Simulation summary

bare (110)-oriented tantalum surface, surface Ta atom (bonded to 10 Ta, and to Cl of the adsorbate; 0.1 Å above the adsorbate-free surface's top heavy atom; one of 9 alike) beside the adsorbed product of the step WCl4* → WCl3* + Cl* (earlier: WCl5 dissociates at its bond to Cl), θ = 0.81 nm⁻² by RPBE ΔSCF on r2SCAN+rVV10 geometries (remark: its lab check passed, but had no case like this; the product may have lower forms) → Ta 4f7/2 BE (vs. EF, one-point calibration to experiment) 22.01 eV, XPS chemical shift of Ta 4f7/2 from the substrate component 0.44 eV
hydroxylated monoclinic HfO2 (-111) facet with 2.3 terminal OH and 2.3 μ-OH groups per nm², Ta atom (in C6H19N3OTa; bonded to O and 3 N, and to 2 O of the surface) of the adsorbed product of the step O-Ta(NMe2)4* + H2O → O-Ta(NMe2)3(OH)* + HNMe2 (earlier: Ta(NMe2)5 binds at O-H and loses NMe2 as HNMe2), θ = 0.76 nm⁻² by r2SCAN ΔSCF on r2SCAN+rVV10 geometries (remark: its lab check passed, but had no case like this; its calibration, in a metal, may not carry over; the product may have lower forms; less sure for a transition metal in a compound) → Ta 4f7/2 binding energy (referenced to the vacuum level of the adsorbate-free surface, calibrated to one measured line) 30.62 eV
distorted cubic TaN(100) without adsorbates, surface Ta atom (bonded to H and 5 N; 0.5 Å below the adsorbate-free surface's top heavy atom) beside adsorbed atomic H, θ = 0.65 nm⁻² by r2SCAN ΔSCF on r2SCAN+rVV10 geometries (remark: its lab check passed, but had no case like this; the thin slab distorts; the surface is metastable, as it has a lower form; the slab is probably too thin, so it may be 0.4 eV off; its calibration, in a metal, may not carry over) → Ta 4f7/2 BE (vs. EF, one-point calibration to experiment) 23.73 eV
hydroxylated α-Al2O3(0001) (15.3 bridging OH/nm²), Ta atom (in C12H29N3Ta; bonded to 3 N, and to 3 O of the surface) of the adsorbed product of the step O-H* + Ta(NtBu)(NEt2)3 → O-Ta(NtBu)(NEt2)2* + HNEt2, θ = 0.73 nm⁻² by PBEsol ΔSCF on r2SCAN+rVV10 geometries (remark: its lab check passed, but had no case like this; its calibration, in a metal, may not carry over; the product may have lower forms; less sure for a transition metal in a compound) → Ta 4f7/2 binding energy (referenced to the vacuum level of the adsorbate-free surface, calibrated to one measured line) 27.86 eV